Simulation summary

BEEF-vdW gives 1T-NbSe$_2$ a DOS near E$_F$ (about ±0.4 eV) of 0.569 states/eV per atom.
HSE predicts that ordered Mg$_{0.5}$Zn$_{0.5}$ [Cmmm] (remark: doubtful: the k-mesh, or the interpolation on it, may be too coarse) has a DOS near E$_F$ (about ±0.4 eV) of 0.282 states/eV per atom.